Computed values

Pt diffusion in the fcc Ir matrix, away from grain boundaries; DFT (r2SCAN) (remark: this method missed its lab check); migration energy of the Pt–vacancy pair on Ir sites 2.66 eV